ZnSiSb2 in R3m, (11-20) surface, 10.7 Å film
functional: PET-OMAD-S (machine-learned potential)
γ_surf: 0.50 J/m2

monoclinic HfO2(001) surface in P2_1/c, #14, 10.5 Å film
functional: PBE
γ_surf: 1.37 J/m2

rutile-type SiO2(100) surface, 12.7 Å film
functional: MACE-MPA-0 (machine-learned potential)
γ_surf: 0.96 J/m2
experimental value: SiO2 (amorphous): mean surface energy = 0.259 J/m² (296 K, surface enthalpy, dried precipitated silica gel, heat of solution calorimetry)

Ni2Cu3(100) surface in C2/m, #12, 10.8 Å film
functional: r²SCAN+rVV10
remark: doubtful: it includes the strain energy of another functional's geometry
γ_surf: 2.62 J/m2

AgAl(10-10) surface in R-3m, #166, 6.7 Å film
functional: WC
remark: doubtful: it includes the strain energy of another functional's geometry
γ_surf: 0.94 J/m2

FeCoNi2(110) surface in P4mm, #99, 6.9 Å film
functional: MEAM (force field)
γ_surf: 2.06 J/m2

hcp Co in P63/mmc, (10-10) surface, 12.8 Å film
functional: EAM (force field)
γ_surf: 2.41 J/m2
experimental value: Co (β (HCP), P63/mmc): mean surface energy = 2.1 J/m²

IrCoSi2 in P21, (100) surface, 9.1 Å film
functional: MS2
remark: doubtful: it includes the strain energy of another functional's geometry
γ_surf: 2.47 J/m2

In3P2As in Imm2, (100) surface, 4.2 Å film
functional: CHGNet 0.3.0 (machine-learned potential)
γ_surf: 0.18 J/m2

ordered Hf0.5Zr0.5O2(100) surface in Pmmn, #59, 7.1 Å film
functional: PBE
remark: doubtful: it includes the strain energy of another functional's geometry
γ_surf: 1.02 J/m2

modified-fluorite RuO2(110) surface, 6.8 Å film
functional: r2SCAN
γ_surf: 1.89 J/m2

Na2ThF6(10-10) surface in P-62m, #189, 15.6 Å film
functional: r²SCAN+D4
remark: doubtful: it includes the strain energy of another functional's geometry
γ_surf: 0.39 J/m2